Computed values

formula	case	theory	remark	result
clean NiSi(010) slab (Miller indices referred to the Pnma cell with b shortest)	Cl atom (bonded to W) of intact adsorbed WCl5, at a coverage of 0.89/nm²	r²SCAN ΔSCF on r²SCAN+rVV10 geometries	not checked against measurements; the thin slab distorts; the surface is metastable, as it has a lower form; at best metastable, as a reacted form is lower; a charge-transfer final state, so the main line may lie higher	Cl 2p3/2 BE shift (after adding the work function of the surface without adsorbates, reference: Cl attached to H in HCl vapor) -4.86 eV; electronic relaxation part of the work-function-corrected chlorine 2p3/2 XPS shift vs. Cl attached to H in HCl vapour (Φ of the adsorbate-free surface added) -3.83 eV
bare (110)-oriented molybdenum surface	Cl atom (bonded to W, and to 3 Mo of the surface; one of 2 alike) of intact adsorbed WCl5, at a coverage of 0.89/nm²	PBEsol ΔSCF on r²SCAN+rVV10 geometries	not checked against measurements; at best metastable, as a reacted form is lower	Cl 2p3/2 BE shift (after adding the work function of the surface without adsorbates, reference: Cl attached to H in HCl vapor) -3.07 eV
hydroxylated wurtzite ZnO(10-10), with 3.0 terminal OH, 3.0 bridging OH and 3.0 H2O per nm²	Cl atom (bonded to Zn of the surface; accepting 2 H bonds from O) of reacted MoO2Cl2 (split into ClHMoO3 (with OH from the slab, with no bond to the surface) and Cl (on Zn)), coverage 0.75 per nm²	HSE06 ΔSCF on r²SCAN+rVV10 geometries	not checked against measurements; other products may be lower	Cl 2p3/2 binding energy shift relative to Cl bonded to Mo in gas-phase MoO2Cl2 -3.18 eV
Ir(111)-(2×2) with 0.25 ML of O in fcc sites	Cl atom (bonded to Ta; Cl-Ta 2.34 Å) of intact adsorbed TaCl5, at a coverage of 0.98/nm²	r²SCAN ΔSCF on r²SCAN+rVV10 geometries	not checked against measurements; at best metastable, as a reacted form is lower; a bond of the surface opens	ΔE_B(Cl 2p3/2) + Φ(adsorbate-free surface), relative to the average over 5 Cl bonded to Ta in gaseous TaCl5 -2.78 eV; initial-state part of the Cl 2p3/2 shift (relative to Cl bonded to Ta in gaseous TaCl5, a mean over 5 such atoms, after adding the adsorbate-free surface's work function) -1.16 eV; final-state (screening) part of the Cl 2p3/2 shift (relative to Cl bonded to Ta in gaseous TaCl5, a mean over 5 such atoms, after adding the adsorbate-free surface's work function) -1.62 eV
AlN(0001) with 0.75 ML OH and 0.25 ML H2O together capping every top Al atom	Cl atom (no bond to the surface; accepting 3 H bonds from O) of reacted HCl (split into Cl (with no bond to the surface) and H (on O)), at a coverage of 1.00/nm²	r²SCAN ΔSCF on r²SCAN+rVV10 geometries	not checked against measurements; the slab has an unscreened polarization field; the surface is metastable, as it has a lower form; other products may be lower	Cl 2p3/2 binding energy shift relative to Cl bonded to H in gas-phase HCl -4.77 eV; Cl 2p3/2 BE shift, initial-state part (reference: Cl bonded to H in gas-phase HCl) -2.50 eV; final-state component ΔE_final of the Cl 2p3/2 shift from Cl bonded to H in HCl gas -2.27 eV
TiN(111), with a full layer of NH in the places of the next N	Cl atom (bonded to Ti of the surface; accepting an H bond from N; one of 2 alike) of reacted Cl2 (split into 2 × Cl (on Ti)), coverage 1.08 per nm²	PBEsol ΔSCF on r²SCAN+rVV10 geometries	not checked against measurements; an idealized termination; other products may be lower	Cl 2p3/2 XPS BE shift (ref. Cl bonded to Cl in Cl2 gas, adsorbate-free surface WF added) -7.31 eV
gaseous dichloro(methyl)aluminium (AlMeCl2)	Cl atom (bonded to Al; one of 2 alike), isolated gas-phase molecule	all-electron r²SCAN ΔSCF on r²SCAN+rVV10 geometries	its lab check passed, but lacked some of these elements	Cl 2p3/2 binding energy shift relative to Cl bonded to H in gas-phase HCl -1.47 eV
Ge(100)-2×1 surface saturated with H–Ge–Ge–OH dimers, all oriented the same way within a row	Cl atom (in Cl5Si2; bonded to Si; one of 5 alike) of the adsorbed product of the step O-H* + Si2Cl6 → O-Si(SiCl3)Cl2* + HCl (SiCl3 = trichlorosilyl), at a coverage of 0.78/nm²	HSE06 ΔSCF on r²SCAN+rVV10 geometries	not checked against measurements; the product may have lower forms	Cl 2p3/2 binding energy shift relative to Cl bonded to Si in gas-phase Si2Cl6 -1.14 eV
bare (100)-oriented copper surface	Cl atom (bonded to Mo, and to 2 Cu of the surface) of intact adsorbed MoO2Cl2, at a coverage of 0.99/nm²	PBEsol ΔSCF on r²SCAN+rVV10 geometries	not checked against measurements; at best metastable, as a reacted form is lower	Cl 2p3/2 BE shift (after adding the work function of the surface without adsorbates, reference: Cl attached to Mo in MoO2Cl2 vapor) -3.41 eV
amorphous HfO2 bearing 6.7 OH groups per square nanometer	Cl atom (bonded to Si, and to Hf of the surface) of intact adsorbed Si2Cl6, at a coverage of 0.84/nm²	HSE06 ΔSCF on r²SCAN+rVV10 geometries	not checked against measurements; one small patch, and a learned potential made the glass; at best metastable, as a reacted form is lower	Cl 2p3/2 binding energy shift relative to Cl bonded to Si in gas-phase Si2Cl6 -3.58 eV
fluorine-terminated anatase TiO2(101) (5.2 terminal F/nm², 5.2 bridging F/nm²)	Cl atom (in Cl2MoO2; bonded to Mo; one of 2 alike) of reacted MoO2Cl2 (turned into Cl2FMoO2 (with F from the slab, on F and Ti)), at a coverage of 0.86/nm²	HSE06 ΔSCF on r²SCAN+rVV10 geometries	not checked against measurements; other products may be lower	Cl 2p3/2 binding energy shift relative to Cl bonded to Mo in gas-phase MoO2Cl2 -0.99 eV
bare (110)-oriented tungsten surface	Cl atom (in AlCl2; bonded to Al) of the adsorbed product of the step AlCl3 → AlCl2* + Cl*, at a coverage of 0.88/nm²	PBEsol ΔSCF on r²SCAN+rVV10 geometries	not checked against measurements; the product may have lower forms	Cl 2p3/2 BE shift (after adding the work function of the surface without adsorbates, reference: Cl attached to Al in AlCl3 vapor) -3.07 eV
bare Si(100), with buckled dimers (p(2×2))	Cl atom (bonded to Mo, and to Si of the surface) of intact adsorbed MoO2Cl2, coverage 0.85 per nm²	HSE06 ΔSCF on r²SCAN+rVV10 geometries	not checked against measurements; at best metastable, as a reacted form is lower	Cl 2p3/2 binding energy shift relative to Cl bonded to Mo in gas-phase MoO2Cl2 -1.74 eV
Si0.5Ge0.5(100)-(2×1), with one H on each dimer atom	Cl atom (in Cl3Zr; bonded to Zr; one of 3 alike) of the adsorbed product of the step Si-H* + ZrCl4 → Si-ZrCl3* + HCl, coverage 0.82 per nm²	HSE06 ΔSCF on r²SCAN+rVV10 geometries	not checked against measurements; one random arrangement of the alloy; the product may have lower forms	Cl 2p3/2 binding energy shift relative to Cl bonded to Zr in gas-phase ZrCl4 -2.01 eV
bare (001) surface of C54-TiSi2	Cl atom (bonded to W) of intact adsorbed WCl5, at a coverage of 0.64/nm²	PBEsol ΔSCF on r²SCAN+rVV10 geometries	not checked against measurements; the thin slab distorts; the surface is metastable, as it has a lower form; at best metastable, as a reacted form is lower; a charge-transfer final state, so the main line may lie higher	Cl 2p3/2 BE shift (after adding the work function of the surface without adsorbates, reference: Cl attached to H in HCl vapor) -6.02 eV
hydroxylated (111)-oriented slab of bixbyite In2O3 with 3.4 bridged OH groups per nm²	Cl atom (bonded to 2 In of the surface) of reacted SiMe3Cl (split into C3H9Si (on O) and Cl (on In)), at a coverage of 0.56/nm²	HSE06 ΔSCF on r²SCAN+rVV10 geometries	not checked against measurements; other products may be lower	Cl 2p3/2 XPS chemical shift from Cl bound to Si in gas-phase chlorotrimethylsilane (TMSCl) -2.98 eV
GaN(10-10) surface with every topmost Ga capped by one NH2 and every topmost N by one H	Cl atom (bonded to Mo; Cl-Mo 2.32 Å) of intact adsorbed MoO2Cl2, at a coverage of 1.01/nm²	PBEsol ΔSCF on r²SCAN+rVV10 geometries	not checked against measurements	Cl 2p3/2 binding energy shift relative to Cl bonded to Mo in gas-phase MoO2Cl2 -3.92 eV
(101) facet of SiO2 in the α-cristobalite phase capped with 4.9 OCH3 per nm²	Cl atom (bonded to C of the surface) of reacted BCl3 (split into BCl2 (on O) and CH3Cl (with CH3 from the slab, with no bond to the surface)), at a coverage of 0.61/nm²	HSE06 ΔSCF on r²SCAN+rVV10 geometries	not checked against measurements; other products may be lower	Cl 2p3/2 binding energy shift relative to Cl bonded to B in gas-phase BCl3 -2.23 eV
bare (110)-oriented tantalum surface	Cl atom (bonded to 3 Ta of the surface; one of 2 alike) of reacted SiH2Cl2 (split into SiH (on Ta), H (on Ta) and 2 × Cl (on Ta)), at a coverage of 0.81/nm²	RPBE ΔSCF on r²SCAN+rVV10 geometries	not checked against measurements; other products may be lower	Cl 2p3/2 BE shift (after adding the work function of the surface without adsorbates, reference: Cl attached to Si in SiH2Cl2 vapor) -2.20 eV
bare Co(0001)	Cl atom (bonded to Al, and to Co of the surface; one of 3 alike) of intact adsorbed AlCl3, coverage 1.19 per nm²	PBEsol ΔSCF on r²SCAN+rVV10 geometries	not checked against measurements; at best metastable, as a reacted form is lower	Cl 2p3/2 BE shift (after adding the work function of the surface without adsorbates, reference: Cl attached to Al in AlCl3 vapor) -2.71 eV